## hydroxylated MgO(111) (13.1 bridging OH/nm²), F atom (bonded to 3 Mg of the surface; accepting an H bond from O) of reacted CF2 (split into CHFO (with OH from the slab, with no bond to the surface) and F (on Mg)), 1.09 nm⁻² coverage
r2SCAN+rVV10 results
remark: other products may be lower
shortest bond length F-Mg (to the surface): 2.04 Å
longest bond length F-Mg (to the surface): 2.06 Å
hydrogen-bond length from H to its acceptor (accepted from O): 1.42 Å
height above the adsorbate-free surface's top heavy atom: 0.0 Å